First-principles data

[rev-vdW-DF2] CCHCHCHCC(ads) on Ir(100): minimum adsorbate–surface C–Ir distance = 2.02 Å, r_max(C–C), adsorbate-internal bonds = 1.51 Å, d(C–H) in the adsorbate = 1.10 Å